Simulation summary

[PBEsol ΔSCF on r2SCAN+rVV10 geometries] pristine surface of amorphous InGaZnO4, N atom (in C2H6N; bonded to 2 C, and to Ga of the surface) of the adsorbed product of the step Ta(NMe2)5 → Ta(NMe2)4* + NMe2*, coverage 0.86 per nm² (remark: not checked against measurements; one small patch, and a learned potential made the glass; the product may have lower forms): N 1s core-level shift referenced to N with 2 C neighbours and one Ta neighbour in Ta(NMe2)5 vapour, averaged over 5 such atoms = 1.02 eV
[r2SCAN ΔSCF] h-BN, Mg_B–Mg_B pair, at the measured lattice, charge 0, atom: N with 1 B at 1.46 Å, 1 N at 1.57 Å and 2 Mg at 2.03 to 2.08 Å, 1.0 Å from the defect (remark: such values missed their lab check): N 1s core-level shift relative to the perfect crystal = 0.00 eV, N 1s initial-state CLS vs. defect-free bulk = 0.53 eV, final-state relaxation contribution to the N 1s BE shift from the perfect-lattice value = -0.53 eV
[r2SCAN ΔSCF on r2SCAN+rVV10 geometries] clean (0001) surface of α-quartz SiO2, reconstructed into siloxane bridges, N atom (in C3H8N; bonded to 2 C, and to 2 Si of the surface) of the adsorbed product of the step Hf(NEtMe)4 → Hf(NEtMe)3* + NEtMe*, coverage 0.70 per nm² (remark: not checked against measurements; the product may have lower forms): nitrogen 1s core-level shift (CLS) from the N site with 2 C and one Hf as nearest neighbours in an isolated Hf(NEtMe)4 molecule = 3.48 eV, initial-state contribution to the N 1s core-level shift relative to N bonded to 2 C and Hf in gas-phase Hf(NEtMe)4 = 4.04 eV, N 1s BE shift due to core-hole screening, relative to N coordinated by 2 C and Hf in gas-phase TEMAH = -0.56 eV
[r2SCAN ΔSCF on r2SCAN+rVV10 geometries] bare Rh(111) surface, N atom (in C2H6N; bonded to 2 C, and to 2 Rh of the surface) of the adsorbed product of the step SiMe3(NMe2) → SiMe3* + NMe2*, coverage 1.01 per nm² (remark: not checked against measurements; the product may have lower forms): core-level N 1s binding-energy shift (relative to N bonded to 2 C and Si in gaseous SiMe3(NMe2), after adding the adsorbate-free surface's work function) = -0.21 eV, N 1s BE shift (initial-state only, adsorbate-free surface WF added, vs. N bound to 2 C and Si in TMSDMA gas) = 3.31 eV, screening part of the nitrogen 1s core-level shift measured from N with 2 C and one Si as bonded neighbours in SiMe3(NMe2) vapour (aligned to the vacuum level by adding the adsorbate-free work function) = -3.52 eV
[PBEsol ΔSCF on r2SCAN geometries] hexagonal GaN, Al_Ga–Sc_Ga pair, charge 0, atom: N with 1 Al at 1.88 Å, 2 Ga at 1.94 Å and 1 Sc at 2.07 Å, 1.9 Å from the defect (remark: such values missed their lab check): N 1s core-level shift relative to the perfect crystal = -0.50 eV
[r2SCAN ΔSCF on r2SCAN+rVV10 geometries] bare Cu(100) surface, N atom (in H3N2; bonded to 2 H and N, and to Cu of the surface) of the adsorbed product of the step N2H4 → NHNH2* + H* (N2H4 dissociates at a bond to H), coverage 0.99 per nm² (remark: not checked against measurements; the product may have lower forms): N 1s binding energy shift with respect to N bound to 2 H and another N in gaseous N2H4 (adsorbate-free surface's work function added) = -1.01 eV, N 1s BE shift due to initial-state effects (reference: N attached to 2 H and one other N in an isolated N2H4 molecule, after addition of the work function of the surface without adsorbate) = 2.47 eV, final-state part of ΔBE(N 1s) vs. N bonded to 2 H and N in N2H4(g) (work function Φ of the adsorbate-free surface added) = -3.48 eV
[HSE06 ΔSCF on r2SCAN+rVV10 geometries] hydroxylated anatase TiO2(001) slab with 4.7 terminally bound OH per nm² of surface, N atom (bonded to 2 C and Hf, and to Ti of the surface; one of 2 alike) of intact adsorbed Hf(NMe2)4, coverage 0.78 per nm² (remark: not checked against measurements; the real surface's full reconstruction is left out; at best metastable, as a reacted form is lower): N 1s binding energy shift relative to N bonded to 2 C and one Hf in gas-phase TDMAH = 0.50 eV
[RPBE ΔSCF on r2SCAN+rVV10 geometries] bare Ru(0001), N atom (bonded to 2 C and Si; one of 2 alike) of intact adsorbed SiH2(NEt2)2, coverage 0.63 per nm² (remark: not checked against measurements; at best metastable, as a reacted form is lower): core-level N 1s binding-energy shift (relative to N bonded to 2 C and Si in gaseous SiH2(NEt2)2, after adding the adsorbate-free surface's work function) = -0.27 eV
[HSE06 ΔSCF] nitrided SiO2 on 4H-SiC(11-20), N atom (bonded to 1 H at 1.03 Å and 3 Si at 1.88 to 1.90 Å; bonded to the added H; 0.8 Å into the 4H-SiC from the interface) at interstitial H (charge +1; at the interface) in a stack (remark: atoms' shifts narrowly missed their lab check; one small model of the interface): N 1s core-level shift relative to the same atom in the defect-free structure = 2.88 eV
[PBEsol ΔSCF on r2SCAN+rVV10 geometries] bare AlN(10-10), N atom (bonded to N, and to N of the surface) of intact adsorbed N2O, coverage 1.08 per nm² (remark: not checked against measurements): ΔBE(N 1s) vs. N bonded to N in N2O(g) = -3.49 eV
[r2SCAN ΔSCF on r2SCAN+rVV10 geometries] bare (010) surface of NiSi (space group Pnma, b < a and b < c), N atom (bonded to 2 C and Zr; one of 2 alike) of intact adsorbed Zr(NEtMe)4, coverage 0.44 per nm² (remark: not checked against measurements; the thin slab distorts; the surface is metastable, as it has a lower form; partly dissociated, with a bond stretched by over 18%): core-level N 1s binding-energy shift (relative to N bonded to 2 C and Zr in gaseous Zr(NEtMe)4, after adding the adsorbate-free surface's work function) = 0.02 eV, initial-state part of the N 1s shift (relative to N bonded to 2 C and Zr in gaseous Zr(NEtMe)4, after adding the adsorbate-free surface's work function) = 1.82 eV, final-state (screening) part of the N 1s shift (relative to N bonded to 2 C and Zr in gaseous Zr(NEtMe)4, after adding the adsorbate-free surface's work function) = -1.80 eV
[PBEsol ΔSCF on r2SCAN+rVV10 geometries] (0001) face of beta-Si3N4 bearing 6.0 NH2 and 6.0 NH species per square nanometre, N atom (in a molecule with no bond to the surface; bonded to 2 C and Ta; one of 3 alike) of intact adsorbed Ta(NtBu)(NEt2)3, coverage 0.67 per nm² (remark: not checked against measurements): N 1s chemical shift referenced to N bonded to 2 C and Ta in gaseous tert-butylimidotris(diethylamido)tantalum = -0.80 eV
[r2SCAN ΔSCF on r2SCAN+rVV10 geometries] hydroxylated (-111) surface of monoclinic HfO2 with 2.3 terminal and 2.3 bridging OH groups per nm², N atom (in C7H12NOZr; bonded to 2 C and Zr, and to Hf of the surface) of the adsorbed product of the step O-Zr(C5H5)(NMe2)2* + H2O → O-Zr(C5H5)(NMe2)(OH)* + HNMe2 (earlier: ZrCp(NMe2)3 binds at O-H and loses NMe2 as HNMe2), coverage 0.76 per nm² (remark: not checked against measurements; the product may have lower forms): ΔE_B(N 1s) referenced to the mean of 3 N atoms bonded to 2 C and Zr in gas-phase CpZr(NMe2)3 = 0.29 eV, initial-state part of the N 1s shift (relative to N bonded to 2 C and Zr in gaseous ZrCp(NMe2)3, a mean over 3 such atoms) = 1.27 eV, final-state (screening) part of the N 1s shift (relative to N bonded to 2 C and Zr in gaseous ZrCp(NMe2)3, a mean over 3 such atoms) = -0.98 eV
[r2SCAN ΔSCF on r2SCAN+rVV10 geometries] bare cubic TaN(100), distorted, N atom (in C6H18N3Sn; bonded to 2 C and Sn) of reacted Sn(NMe2)4 (split into C6H18N3Sn (on Ta) and C2H6N (on Ta)), coverage 0.65 per nm² (remark: not checked against measurements; the thin slab distorts; the surface is metastable, as it has a lower form; the slab is probably too thin, so it may be 0.4 eV off; other products may be lower; the hole is probably overscreened in this small cell): vacuum-referenced N 1s binding-energy shift (using the adsorbate-free surface work function) relative to N bonded to 2 C and Sn in gaseous Sn(NMe2)4 = -1.26 eV, final-state (screening) part of the N 1s shift (relative to N bonded to 2 C and Sn in gaseous Sn(NMe2)4, after adding the adsorbate-free surface's work function) = -1.52 eV
[HSE06 ΔSCF on r2SCAN+rVV10 geometries] hydroxylated rutile SnO2(110) with 4.7 terminal and 4.7 bridging OH per nm², N atom (in C4H12N2Sn; bonded to 2 C and Sn) of the adsorbed product of the step O-H* + O-Sn(NMe2)3* → (O)2Sn(NMe2)2* + HNMe2 (earlier: Sn(NMe2)4 binds at O-H and loses NMe2 as HNMe2), coverage 0.78 per nm² (remark: not checked against measurements; the product may have lower forms): N 1s core-level shift (CLS) referenced to N with 2 C and one Sn as bonded neighbors in the isolated Sn(NMe2)4 molecule = 0.31 eV
[HSE06 ΔSCF on r2SCAN geometries] zinc blende GaP [F-43m], Mg_Ga–N_P pair, charge -1, atom: N with 3 Ga at 2.00 Å and 1 Mg at 2.11 Å, part of the defect (remark: such values missed their lab check; one k-point can split like atoms by about 0.3 eV): N 1s BE shift referenced to the nitrogen-on-phosphorus defect with charge 0 = -0.80 eV
[RPBE ΔSCF on r2SCAN+rVV10 geometries] bare Mo(110) surface, N atom (in C8H24N4Ta; bonded to 2 C and Ta; one of 2 alike) of reacted Ta(NMe2)5 (split into C8H24N4Ta (on Mo) and C2H6N (on Mo)), coverage 0.89 per nm² (remark: not checked against measurements; other products may be lower; the hole is probably overscreened in this small cell; a charge-transfer final state, so the main line may lie higher): core-level N 1s binding-energy shift (relative to N bonded to 2 C and Ta in gaseous Ta(NMe2)5, a mean over 5 such atoms, after adding the adsorbate-free surface's work function) = -0.32 eV
[HSE06 ΔSCF on r2SCAN+rVV10 geometries] bare β-Ga2O3(010), N atom (bonded to 2 C and Hf) of intact adsorbed Hf(NMe2)4, coverage 0.73 per nm² (remark: not checked against measurements; the surface is metastable, as it has a lower form; partly dissociated, with a bond stretched by over 18%; a bond of the surface opens): N 1s binding energy shift relative to N bonded to 2 C and one Hf in gas-phase TDMAH = 0.65 eV
[PBEsol ΔSCF on r2SCAN+rVV10 geometries] Si(100)-(2×1) with one NH2 and one H coadsorbed on each dimer in a non-alternating arrangement along the row, N atom (in N2, which has no bond to the surface; bonded to N; one of 2 alike) of reacted N2O (split into N2 (with no bond to the surface) and O (on Si)), coverage 0.85 per nm² (remark: not checked against measurements; other products may be lower; less sure, as electrons probably drifted into a level that the hole pulls down; a charge-transfer final state, so the main line may lie higher): ΔBE(N 1s) vs. N bonded to N in N2O(g) = -3.10 eV
[r2SCAN ΔSCF on r2SCAN+rVV10 geometries] a-Al2O3 (7.2 OH/nm²), N atom (bonded to 2 C and Mo, and to Al of the surface) of intact adsorbed Mo(NtBu)2(NMe2)2, coverage 0.45 per nm² (remark: not checked against measurements; one small patch, and a learned potential made the glass; the surface is metastable, as it has a lower form; at best metastable, as a reacted form is lower; a bond of the surface opens): N 1s XPS binding-energy shift relative to N bonded to 2 C and Mo in gaseous (tBuN)2(Me2N)2Mo = 0.93 eV, initial-state part of the N 1s shift (relative to N bonded to 2 C and Mo in gaseous Mo(NtBu)2(NMe2)2) = 1.44 eV, final-state (screening) part of the N 1s shift (relative to N bonded to 2 C and Mo in gaseous Mo(NtBu)2(NMe2)2) = -0.51 eV
[HSE06 ΔSCF] coherent epitaxial film of Al0.25Ga0.75N on the (0001) surface of GaN, N atom (bonded to 3 Ga at 1.87 to 2.02 Å and 1 Al at 1.91 Å; 3.2 Å from the defect's centre; 1.0 Å into the Al0.25Ga0.75N from the interface at the Ga face (0001) of GaN) at an N vacancy (charge +3; 1.0 Å into the Al0.25Ga0.75N from the interface at the Ga face (0001) of GaN) in a stack (remark: atoms' shifts narrowly missed their lab check; one small model of the interface; the alloy is an ordered stand-in; includes this model's interface dipole): N 1s core-level shift relative to the mean binding energy inside defect-free GaN = 1.33 eV
[r2SCAN ΔSCF on HSE06 geometries] Si3N4 on polar GaN surfaces, N atom (bonded to 3 Si at 1.75 to 1.86 Å; 3.3 Å from the defect's centre; 2.8 Å into the amorphous Si3N4 from the interface at the N face (000-1) of GaN) at interstitial H (charge +1; 0.2 Å into the amorphous Si3N4 from the interface at the N face (000-1) of GaN) in a stack (remark: atoms' shifts narrowly missed their lab check; one small model of the interface): N 1s core-level shift relative to the same atom in the defect-free structure = 0.31 eV
[PBEsol ΔSCF on HSE06 geometries] SiO2 on polar GaN surfaces, N atom (bonded to 4 Ga at 1.86 to 1.95 Å; 1.9 Å from the defect's centre; 1.6 Å into the GaN from the interface at the Ga face (0001) of GaN) at a Ga dangling bond (backed by three N) (charge +1; 1.1 Å into the GaN from the interface at the Ga face (0001) of GaN) in a stack (remark: atoms' shifts narrowly missed their lab check; one small model of the interface): N 1s core-level shift relative to the same atom in the defect-free structure = 0.96 eV, initial-state component of the N 1s CLS vs. the same atom in the defect-free cell = 0.99 eV, final-state term of ΔE_B(N 1s) relative to the same atom in the defect-free model = -0.03 eV
[r2SCAN ΔSCF on r2SCAN+rVV10 geometries] TiN(111), with a full layer of NH in the places of the next N, N atom (in C6H18N3Ti; bonded to 2 H and Ti) of the adsorbed product of the step N-Ti(NEtMe)3* + NH3 → N-Ti(NH2)(NEtMe)2* + HNEtMe (earlier: Ti(NEtMe)4 binds at N-H and loses NEtMe as HNEtMe), coverage 1.08 per nm² (remark: not checked against measurements; an idealized termination; the product may have lower forms; the hole is probably overscreened in this small cell): N 1s BE shift from N with 3 bonded H neighbors in NH3 vapor (WF of the adsorbate-free surface added) = -5.44 eV, final-state (FS) term of the N 1s CLS (ref. N bound to 3 H in NH3 gas, adsorbate-free surface WF added) = -3.80 eV